Task: estimate the DFT-LDA result for tetragonal Sn2Sr (I41/amd).
Answer: DOS near EF (about ±0.2 eV) 0.434 states/eV per atom

Task: estimate the r2SCAN meta-GGA result for orthorhombic Pt3Nb (Fmmm).
Answer: DOS near EF (about ±0.4 eV) 0.509 states/eV per atom and highest Γ-point phonon frequency of the simulation cell 179.5 cm^-1

Q: What does DFT (PBEsol) give for orthorhombic ordered Zn0.5Hg0.5S (Pmn21) (-0.75% biaxial strain in the (001) plane)?
A: The calculated lowest direct band-gap energy E_dir is 0.469 eV.

Task: estimate the HSE06 hybrid DFT result for rhombohedral ordered In0.5Al0.5P0.75As0.25 (R3m).
Answer: unit-cell edge length a 4.052 Å, cell length c 39.88 Å, density 3.966 g/cm^3, mean nearest-neighbour (NN) spacing 2.443 Å, minimum first-shell coordination distance d_min of In 2.514 Å and longest In bond length in the first coordination shell 2.618 Å